First-principles data

We ran PBEsol (partly with r2SCAN force constants) + T-matrix and Boltzmann transport on Ge on Zr's site in monoclinic ZrO2 (space group P21/c) (neutral, 1e20 defects/cm³, averaged over directions) (remark: the same calculation in r2SCAN missed its lab check; the host's anharmonic force constants fit less well than usual) and found that its lattice thermal conductivity κL at 300 K in the mass-only approximation for defect scattering is 10.7 W/(m·K) and its lattice thermal conductivity at 300 K with defect scattering from force-constant changes only is 9.69 W/(m·K).
When a single Ag atom inserted into an amorphous SiCN:H network with 21 at.% H (+1 charge state, Fermi level at the middle of the gap, averaged over supercells using the most stable site in each) is calculated with DD-PBE0 on r2SCAN geometries (remark: not checked against measurements; the glass is a bond-switching model; the guest binds to a flaw of the glass in some cells; the glass settled further in some cells), the solution energy referenced to the isolated Ag atom is -0.95 eV.
When a surface O atom (bonded to Si, and to Zr of the adsorbate; 0.4 Å below the adsorbate-free surface's top heavy atom) beside reacted Zr(OiPr)4 (turned into C12H29O4Zr (with H from the slab, on O)) on (101) surface of α-cristobalite SiO₂ with a single-silanol density of 4.9 nm⁻² (areal coverage of 0.61 per square nanometer) is calculated with PBEsol ΔSCF on r2SCAN+rVV10 geometries (remark: its lab check passed, but had no case like this; other products may be lower), the binding energy Eb of the oxygen 1s level with respect to the vacuum level of the surface without adsorbates (calibrated to one measured line) is 535.74 eV and the O 1s relative binding energy (substrate line set to zero) is -2.20 eV.
When the oxidative addition reaction PtCl₂(CO) + PH₃ → PtH(PH₂)Cl₂(CO) in the gas phase is calculated with transition-state theory with Eckart tunneling on PW6B95-D3(BJ)//ωB97X-D3(BJ) (remark: the same calculation in ωB97M-V missed its lab check on rates; in ωB97M-V at 300 °C it's limited by collisions, so only an upper bound; overstated, as the saddle lies below the reactants; may be far slower at low pressure; the pair may be trapped as a complex), the log₁₀ of the rate coefficient in cm³ molecule⁻¹ s⁻¹ at 100 °C in the high-pressure limit is -9.4, the log₁₀ of the rate coefficient in cm³ molecule⁻¹ s⁻¹ at 200 °C in the high-pressure limit is -9.3, the log₁₀ of the rate coefficient in cm³ molecule⁻¹ s⁻¹ at 300 °C in the high-pressure limit is -9.3 and the log₁₀ of the rate coefficient in cm³ molecule⁻¹ s⁻¹ at 400 °C in the high-pressure limit is -9.3.
We ran HSE06-D3//r2SCAN+rVV10 on W(NtBu)2(NMe2)2 adsorbed on bare wurtzite ZnO(10-10) (0.54 intact molecules per nm²) (remark: not checked against measurements) and found that its adsorption energy, defined as E(adsorbate/surface) − E(surface) − E(free adsorbate) is -3.48 eV.
When a Ta atom (bonded to 1 C at 1.82 Å and 5 N at 2.14 to 2.67 Å; bonded to the added C; 0.3 Å outside the electrode's outer plane) at C on O's site (2.1 Å into the amorphous Al2O3 from the electrode's outer plane) in a stack of amorphous Al₂O₃ capacitor with TaN(001) electrodes and 4.8 excess O atoms per nm² is calculated with PBEsol ΔSCF on r2SCAN geometries (remark: atoms' shifts narrowly missed their lab check; one small model of the interface; the stack has a lower, rebuilt form), the offset of the solid's Fermi-referenced Ta 4f binding energy from the vacuum-referenced Ta 4f ionization energy of gaseous TaF₅ is -12.08 eV, the Ta 4f core-level shift relative to the mean binding energy inside the defect-free electrode is -0.80 eV, the Ta 4f core-level shift in the initial-state approximation, relative to the average for atoms inside the electrode in the absence of the defect is -1.26 eV and the core-hole relaxation part of the Ta 4f chemical shift with respect to the average line inside the electrode in the pristine structure is 0.46 eV.
When tetragonal titanium dioxide (space group #141) (anatase, pulled along [001] with all other stresses relaxed to zero) is calculated with RPBE, the tensile stress (true) at 15% extension is 12.3 GPa.
When one impact of a neutral 25 eV Ar atom on rearranged form of bare β-Si3N4(0001) (incident along the normal, aimed at a point 0.1 Å from the highest atom, which is N, on a line that passes 0.10 Å from N at the top and 1.47 Å from Si 0.6 Å below the top, slab at 0 K) is calculated with r2SCAN molecular dynamics (remark: one trajectory, not a mean), the maximum depth d_max of Ar below the topmost host atom (negative above it) is -0.07 Å, the minimum projectile–N separation during the impact is 1.63 Å, the minimum projectile–Si separation during the impact is 2.15 Å, the maximum Si recoil energy in the slab is 1.03 eV and the maximum N recoil energy in the slab is 11.52 eV.
When a Si vacancy near the interface of Hf₀.₅Zr₀.₅O₂/SiO₂ on Si (001) (7.2 Å into the silicon beneath its SiO₂-covered top (001) surface (interface 1), position bonded to 4 Si) is calculated with HSE06 hybrid DFT (remark: one site in one model; the defect moves or rebonds away from this site), the total spin magnetic moment (q = -1) is 1 μB, the closest Si–Si distance across the vacancy at charge -1 is 2.42 Å and the largest Hirshfeld atomic magnetic moment, on Si, in charge state -1 is 0.44 μB.
We ran rev-vdW-DF2 on bromine loss from adsorbed SiBr₃N(CH₃)₂ (SiBr₃N(CH₃)₂* → SiBr₂N(CH₃)₂* + Br*) on the Mo/Si-terminated (110) slab of tetragonal MoSi₂ (remark: this method missed its lab check; an adsorbate has partly split; further bonds break past the saddle) and found that its forward activation barrier from the adsorbed reactant is 0.15 eV.
When the helium interstitial (Heᵢ) in cubic cobalt disilicide (space group #225) (He partial pressure 1 bar, compound phases not considered) is calculated with r2SCAN meta-GGA (remark: not checked against measurements), the log10 of the equilibrium concentration of dissolved He in atoms per host atom at 100 °C is -35.6, the log10 of the equilibrium concentration of dissolved He in atoms per host atom at 400 °C is -22.9 and the log10 of the equilibrium concentration of dissolved He in atoms per host atom at 800 °C is -17.0.
When an O atom (bonded to 1 In and 2 Ga at 1.83 to 2.18 Å) (the higher in coupling of 2 such) in amorphous In-Ga oxide (In:Ga = 1:2) (defect-free, quenched sample 8) is calculated with r2SCAN with semicore states (remark: such values missed their lab check; a learned potential made the glass), the oxygen-17 quadrupolar coupling C_Q is 6.27 MHz.
When the reaction SiH3CH3* → CH3* + SiH3* on Si-terminated MnP-type RhSi(011) (axes b < a < c) precovered with 20.2 Rh per nm² (periodic surface cell of 1.58 square nanometres) is calculated with optB88-vdW//rev-vdW-DF2 (remark: not checked against measurements; it may split as it lands), the ΔE of reaction with adsorbates at infinite separation is -1.41 eV.
When SiClF₃* → SiF₃* + Cl* on the Ni/Si-terminated NiSi(010) surface (lattice parameters b < a < c) is calculated with rev-vdW-DF2, the r(Si···Cl) of the scissile bond in the transition structure is 2.15 Å, the absolute value of the transition-state imaginary frequency, frozen slab is 96 cm^-1, the net QTAIM charge on the adsorbate in the transition state is -0.25 e and the change in forward activation energy on including zero-point energy is -0.03 eV.
When silicon on the carbon site adjacent to a substitutional oxygen impurity at the carbon site (Si_C–O_C) in 4H-silicon carbide (space group #186) (4H polytype, charge +2, on the C site with 4 Si at 1.88 to 1.90 Å and the C site with 4 Si at 1.89 Å, atom: Si with 4 Si at 2.14 to 2.18 Å, part of the defect) is calculated with PBEsol ΔSCF on r2SCAN geometries (remark: such values missed their lab check; the frozen core may make Si's shifts 10 to 20% too large), the Si 2p BE shift referenced to the mean over Si sites in the pristine host is -1.91 eV.
We ran HSE06 hybrid DFT on a Ge atom (bonded to 1 F at 1.77 Å, 1 O at 1.89 Å and 2 Ge at 2.45 to 2.54 Å; bonded to the added F; 0.1 Å into the amorphous Al2O3 from the interface) at a Ge dangling bond (backed by three Ge) with added F (charge 0; 0.4 Å into the amorphous Al2O3 from the interface) in a stack of Ge(001)–Al₂O₃ interface (remark: one small model of the interface; the defect has rebonded away from its first site) and found that its ground-state IAO charge of Ge is 0.83 e.